| Crystal | Case | Theory | Remark | E_f(EF,electrode) relative to molecular O₂ [eV] |
|---|---|---|---|---|
| interstitial O in a stack of amorphous HfO₂ between W(110) electrodes with 6.2 more O per nm² | 8.5 Å from the outermost electrode plane at interface 1, in a-HfO₂, 8.8×10¹³ cm⁻² | r2SCAN meta-GGA | one site in one model; includes a wider rearrangement of the stack; a lone defect's would differ; only one void was searched; not checked against measurements | -3.76 |